Simulation summary

[HSE06 on r2SCAN geometries] a-In-Zn-O (cation ratio In:Zn = 1:2), O atom (bonded to 4 Zn; 3.29 Å from the defect) at an O vacancy holding one H (charge -1; as H on metal; the missing O was bonded to 2 In and 2 Zn; nearest metals Zn at 1.9 Å, In at 2.1 Å, In at 2.3 Å, Zn at 2.7 Å and Zn at 3.2 Å) (remark: such values missed their lab check; a learned potential made the glass; it may ionize in a larger cell; metals trap two of the electrons, and in HSE06 such forms are almost never as stable as charge +1): quadrupole coupling C_Q of ¹⁷O = 1.81 MHz
[r2SCAN] 2H-WSe₂, nitrogen on the selenium site adjacent to tantalum on the tungsten site, 2H polytype, at the measured lattice, charge 0, Cs symmetry, local vibrational mode: the highest of 4: harmonic wavenumber = 616 cm-1, harmonic wavenumber (¹⁵N in place of ¹⁴N at the defect's N) = 596 cm-1
[r2SCAN+rVV10] BSG (Si₃₀B₈O₇₂, B:Si = 4:15), reaction Si-O + HCl → Si-Cl + H-O of one molecule with one Si-O bond, scission of a representative 1.62 Å bond, with 4 O around the attacked silicon and 2 Si subtending 151° at the leaving oxygen (remark: the glass is a bond-switching model): zero-point correction to the energy of the molecule beside the bond before it reacts (relative to the free gas and the empty glass) = 0.05 eV, zero-point correction to the reaction energy (from the free gas and the empty glass) = 0.15 eV
[LAK with a full core hole on r2SCAN geometries] amorphous InGaZnO_x (In/Ga/Zn molar ratio 1/1/2), O atom (neighbours Ga at 1.85 Å (which has 4 O), Ga at 1.87 Å (4 O), Zn at 1.89 Å (4 O); 3.71 Å from the defect) at an O vacancy (charge 0; the missing O was bonded to 2 Ga and 1 Zn; nearest metals Zn at 1.5 Å, Ga at 1.8 Å, Ga at 2.1 Å, Zn at 3.1 Å and Zn at 3.3 Å), spectrum broadened by 1 eV, photon energies calibrated using the experimental ZnO peak (remark: such values missed their lab check; a learned potential made the glass; includes a lasting rearrangement of the glass): onset of the O K-edge absorption (where the cross-section reaches 0.25 Mb) = 532.65 eV, centroid of the O K-edge absorption (over 528 to 548 eV) = 538.92 eV, peak energy of the O K-edge absorption (1st of 3 peaks) = 535.5 eV, peak energy of the O K-edge absorption (2nd of 3 peaks) = 537.3 eV, peak energy of the O K-edge absorption (3rd of 3 peaks) = 543.4 eV
[r2SCAN+rVV10] single GeS sheet adopting the SnS crystal structure, at +4% strain along the armchair axis with the other axis held, in a form that is relaxed from a start with the two planes slid opposite ways, and the metals close together between the chalcogens, on the polar form's lattice (remark: not checked against measurements): energy relative to the polar form = 80.09 meV per 4-atom cell
[HSE06] alpha-Ga₂O₃ (R3̄c), cerium on the gallium site (remark: less sure for a partly filled d or f shell; a charge may not be stable; the carriers may be the host's own; the host's gap may be too narrow; not checked against measurements): transition level above valence band (+2/+1) = 0.19 eV, transition level below conduction band (+2/+1) = 4.45 eV
[HSE06] oxygen vacancy with 2 incorporated hydrogen atoms near the interface of monoclinic HfO₂(001) on amorphous SiO₂, in the amorphous SiO₂, 2.0 Å away from interface 1 (remark: one site in one model; the passivant doesn't stay bonded at the defect; not checked against measurements): binding energy (positive if bound) relative to 2 free H atoms (Fermi level at the VBM of monoclinic HfO2) = 9.65 eV
[DD-PBE0 on HSE06 geometries] antiferrodistortive SrTiO₃, rhenium on the titanium site, charge 0, spin 3/2, about C4h symmetry, nucleus: O with 1 Ti at 1.93 Å, 1 Re at 1.99 Å and 4 Sr at 2.78 to 2.80 Å, 1.99 Å from the atom with the most spin, mean of 6 alike (remark: some of the distortion may be the host's own): isotropic ¹⁷O hyperfine coupling a = 0.82 MHz, axial ¹⁷O hyperfine coupling b (A∥ = a + 2b) = 1.99 MHz, quadrupole coupling eQVzz/h of ¹⁷O = -2.60 MHz, net spin on the atom (in its Voronoi cell) = 0.098 electrons
[rev-vdW-DF2] bare WC(0001), ending in W, ordered monolayer of the phosphonic acid C4H11O3P (R-PO(OH)2 → RPO3H* + ½ H2, R = butyl), grafting density 3.42 molecules/nm², 1 per simulation cell (remark: not checked against measurements): reaction energy per molecule (from the uncoated surface and the gas, negative if favourable) = -2.86 eV, reaction energy per area (from the uncoated surface and the gas, negative if favourable) = -9.8 eV/nm², work function of the uncoated surface = 5.10 eV
[DD-r2SCAN] m-ZrO₂, magnesium on the zirconium site adjacent to niobium on the zirconium site, ground-state configuration in each charge state (remark: its two charges lie on unlike sites or axes; not checked against measurements): transition level above valence band (-1/-2) = 4.63 eV, pressure coefficient of the transition level's height above the valence band (-1/-2) = 23 meV/GPa, pressure coefficient of the transition level's depth below the conduction band (-1/-2) = -21 meV/GPa
[r2SCAN+rVV10//rev-vdW-DF2] the reaction SiBrI* → SiI* + Br* on Si/Ti-terminated C54-TiSi2(131) (axes a < b < c) (remark: the same calculation in rev-vdW-DF2 missed its lab check; a bond is so stretched that an adsorbate may be little more than its pieces; further bonds break past the saddle): activation barrier from the adsorbed reactant = 0.00 eV
[r2SCAN-D4/SMD//B3LYP-D4] cleavage of the Si–O bond by H₃PO₄ in water for the Si(OH)₃-OSi(OH)₃ cluster model of SiO₂, cluster-continuum, 1 added explicit waters, etchant at 1 M, addition–elimination via an adduct (remark: this method missed its lab check; the change with temperature is unreliable): log10 of the Eyring rate per bond in s⁻¹ (80 °C, 1 mol/L of etchant) = 1.6, log10 of the Eyring rate per bond in s⁻¹ (160 °C, 1 mol/L of etchant) = 1.9